Simulation summary

When Fe₇NiRh₂Ta₂ [Cmm2, #35] (two dopants in close proximity) is calculated with DFT (PBEsol), the shortest Ni–Ni distance is 2.362 Å.